Simulation summary

r2SCAN+rVV10 run on α-cristobalite SiO2(101) surface with 4.9 single silanol groups per nm², loss peak (mostly the antisymmetric deformation of CH3 bonded to Si) in the infrared difference spectrum (after less before, reacting groups only, field normal to the surface, 20 cm-1 line width) of the step O-SiMe3* + AlCl3 → O-AlCl2* + SiMe3Cl (earlier: SiMe3(NMe2) binds at O-H and loses NMe2 as HNMe2), cell area 1.6 nm² (remark: not checked against measurements; the product may have lower forms) finished: loss of infrared intensity per cell, expressed as that of a single line of equal height = 7.8 km/mol